Simulation summary

Q: What does DFT (r2SCAN) give for GaCu<sub>8</sub> (space group I4/mmm)?
A: The lowest ω<sub>opt</sub>(Γ) (< 0 if imaginary) is 138.0 cm^-1.

Task: estimate the r2SCAN+D4 result for Na<sub>6</sub>OSe<sub>2</sub> (space group P-3m1) (constrained to the Na<sub>6</sub>OTe<sub>2</sub> lattice).
Answer: lowest ω<sub>opt</sub>(Γ) (< 0 if imaginary) -65.28 cm^-1, relative permittivity ε<sub>r</sub> (electronic contribution, averaged over directions) 3.984 and long-wavelength index of refraction (isotropic average) 1.996

Task: estimate the PET-OMat-S (machine-learned potential) result for NiMn<sub>2</sub>Cr (space group P4/mmm) (uniaxial strain ε = +1.5% along [100]).
Answer: lowest ω<sub>opt</sub>(Γ) (< 0 if imaginary) 162.3 cm^-1

Q: What does DFT-PBEsol give for Zn<sub>4</sub>Cd<sub>2</sub>S<sub>5</sub>Se (space group R3m)?
A: The lowest ω<sub>opt</sub>(Γ) (< 0 if imaginary) is 29.35 cm^-1.

Task: estimate the hybrid DFT (HSE06) result for Sr<sub>2</sub>H<sub>2</sub>BrI (space group P4mm).
Answer: lowest ω<sub>opt</sub>(Γ) (< 0 if imaginary) 64.77 cm^-1

Q: What does DFT (r2SCAN) give for Cd5S2Se3 (space group I-4m2)?
A: The lowest ω<sub>opt</sub>(Γ) (< 0 if imaginary) is 35.17 cm^-1, the average κ<sub>L</sub> at room temperature is 7.510 W/m-K, the lattice contribution to the thermal conductivity normal to the c axis at room temperature is 7.958 W/m-K and the average κ<sub>L</sub> at room temperature (isotopically pure) is 7.717 W/m-K.

Q: What does DFT-PBEsol give for CuRhTe<sub>4</sub> (space group P2/m) (at a pressure of 4 GPa)?
A: The lowest ω<sub>opt</sub>(Γ) (< 0 if imaginary) is 74.83 cm^-1.

Task: estimate the MACE-MPA-0 (machine-learned potential) result for SrLaAuS3 (space group Cmcm) (on the lattice of SrYAuS3).
Answer: lowest ω<sub>opt</sub>(Γ) (< 0 if imaginary) 38.50 cm^-1

Q: What does DFT-PBEsol give for AlNiCoNb (space group F-43m) (uniaxial strain ε = +2% along [111])?
A: The lowest ω<sub>opt</sub>(Γ) (< 0 if imaginary) is 100.5 cm^-1.

Task: estimate the vdW-DF2 result for L12 Fe3Ga (space group Pm-3m) (+2% biaxial strain in the (001) plane).
Answer: lowest ω<sub>opt</sub>(Γ) (< 0 if imaginary) 147.4 cm^-1

Task: estimate the hybrid DFT (HSE06) result for Mo<sub>5</sub>Lu (space group P4/mmm) (uniaxial strain ε = -1% along [100]).
Answer: lowest ω<sub>opt</sub>(Γ) (< 0 if imaginary) 63.03 cm^-1

Task: estimate the HSE06+D3 result for BiSBr (space group P2<sub>1</sub>/m) ((100) in-plane biaxial strain of +1.6%, no out-of-plane cell relaxation).
Answer: lowest ω<sub>opt</sub>(Γ) (< 0 if imaginary) 36.06 cm^-1

Q: What does DFT-PBEsol give for Ta<sub>2</sub>SrBa<sub>3</sub>O<sub>9</sub> (space group P-3m1) (-1% isotropic strain within the (0001) plane)?
A: The lowest ω<sub>opt</sub>(Γ) (< 0 if imaginary) is -106.5 cm^-1, the relative permittivity ε<sub>r</sub> (electronic contribution, averaged over directions) is 4.427, the long-wavelength index of refraction (isotropic average) is 2.104 and the birefringence n<sub>∥</sub> − n<sub>⊥</sub> relative to the optic axis is -0.079.

Q: What does DFT-PBEsol give for ScYLa<sub>2</sub>O<sub>6</sub> (space group P1)?
A: The lowest ω<sub>opt</sub>(Γ) (< 0 if imaginary) is 80.37 cm^-1, the relative permittivity ε<sub>r</sub> (electronic contribution, averaged over directions) is 4.400 and the long-wavelength index of refraction (isotropic average) is 2.098.

Q: What does r2SCAN+D4 give for NaH<sub>3</sub>N<sub>3</sub>C<sub>3</sub>O<sub>3</sub>Cl (space group R3m) (-2.25% isotropic strain within the (0001) plane)?
A: The lowest ω<sub>opt</sub>(Γ) (< 0 if imaginary) is 19.19 cm^-1, the relative permittivity ε<sub>r</sub> (electronic contribution, averaged over directions) is 2.344, the long-wavelength index of refraction (isotropic average) is 1.531 and the birefringence n<sub>∥</sub> − n<sub>⊥</sub> relative to the optic axis is -0.239.

Q: What does PET-OMat-S (machine-learned potential) give for MoTiN (space group P4/nmm)?
A: The lowest ω<sub>opt</sub>(Γ) (< 0 if imaginary) is 134.8 cm^-1.

Task: estimate the DFT (r2SCAN) result for Al<sub>6</sub>InN<sub>7</sub> (space group R3m).
Answer: lowest ω<sub>opt</sub>(Γ) (< 0 if imaginary) 69.00 cm^-1, relative permittivity ε<sub>r</sub> (electronic contribution, averaged over directions) 4.655 and long-wavelength index of refraction (isotropic average) 2.158

Q: What does hybrid DFT (HSE06) give for ScSbSe (space group I4/mmm) (on the lattice of ScAsSe)?
A: The lowest ω<sub>opt</sub>(Γ) (< 0 if imaginary) is -33.06 cm^-1.

Q: What does PET-OMat-S (machine-learned potential) give for Al<sub>3</sub>Zr<sub>5</sub>HfN<sub>3</sub> (space group Cm)?
A: The lowest ω<sub>opt</sub>(Γ) (< 0 if imaginary) is 80.95 cm^-1.

Q: What does PET-OMat-S (machine-learned potential) give for Mo<sub>5</sub>W<sub>2</sub>Ta (space group I4/mmm)?
A: The lowest ω<sub>opt</sub>(Γ) (< 0 if imaginary) is 118.7 cm^-1.

Task: estimate the PET-OMat-S+D3(BJ) (machine-learned potential) result for C6Br4O6Ru2 (space group C2/m).
Answer: lowest ω<sub>opt</sub>(Γ) (< 0 if imaginary) 40.17 cm^-1

Task: estimate the DFT (r2SCAN) result for Ti<sub>2</sub>Se (space group P6<sub>3</sub>/mmc) (constrained to the Ti<sub>2</sub>Te lattice).
Answer: lowest ω<sub>opt</sub>(Γ) (< 0 if imaginary) 84.02 cm^-1

Q: What does r2SCAN+rVV10 give for Sn<sub>2</sub>OH<sub>2</sub> (space group C2/m)?
A: The lowest ω<sub>opt</sub>(Γ) (< 0 if imaginary) is 42.69 cm^-1.

Task: estimate the N12 result for NiCrSe<sub>2</sub> (space group P-31m) (remark: not the ground state).
Answer: lowest ω<sub>opt</sub>(Γ) (< 0 if imaginary) 41.58 cm^-1